First-principles data

We ran one-shot HSE06 on r2SCAN+rVV10 orbitals and geometries on an isolated slab with 6 metal-atom layers built from bulk antipolar Pbca ZrO$_2$ in the (100) orientation (indexed on a 10.1 × 5.3 × 5.1 Å cell, with 2 × (O replaced by 2 F) on each face per 27 Å² cell) (remark: not checked against measurements) and found that its E$_{surf}$ (mean of both faces, relative to the crystal and free HF and H2O at 0 K) is -1.03 J/m^2, its E$_{form}$ referenced to monoclinic P21/c bulk and free molecular HF and H$_2$O at 0 K is -231.7 meV per cation, its energy of the parent bulk crystal relative to the bulk monoclinic (P21/c) phase is 54.5 meV per cation, its E(products) − E(reactants) per O replaced by 2 F when the clean slab reacts with HF and liberates H$_2$O is -2.324 eV and its ionisation energy minus that of the adsorbate-free film (taken from the bulk valence band edge, mean of both sides) is 0.32 eV.
We ran PBEsol on r2SCAN+rVV10 geometries on a vacuum-separated HfO$_2$ (010) slab containing 3 cation planes and constructed from the non-centrosymmetric orthorhombic structure (space group Pca2_1) (polar axis c, bare) (remark: not checked against measurements; it may have no barrier to the lower form; only metastable) and found that its E$_{surf}$ (mean of both faces) is 2.27 J/m^2, its energy above the bulk monoclinic (P21/c) polymorph is 1300.9 meV per cation and its vacuum-level difference ΔE$_{vac}$ between the two sides (absolute value) is 0.26 eV.